Formula	Space group	Theory	Remark	Result
monoclinic In2SrBa2P4	C2/m, no. 12	r²SCAN	-	formation energy -1.0 eV per atom
monoclinic InRb2CsBr4	P2/m, no. 10	r²SCAN	-	shortest distance from Rb to its first shell of neighbours 3.403 Å; longest distance from Rb to its first shell of neighbours 3.537 Å
rhombohedral InY2C	R-3m, no. 166	GGA-PBEsol	without LO-TO splitting	highest zone-center phonon frequency 423 cm⁻¹
trigonal PbSn2Ba3O9	P-3m1, no. 164	HSE	-	volume 14 Å³ per atom